revPBE gives As2 Ga1 In1 in Pmc2₁ (remark: doubtful: it includes the strain energy of another functional's geometry) a formation energy of -0.26 eV/atom.
PET-OMat-S (machine-learned potential) predicts that Au3 Ca3 P1 Sb2 in P6̄ has an elastic constant C44 of 24.93 GPa and a highest zone-centre vibration of the computed cell of 229.9 cm⁻¹.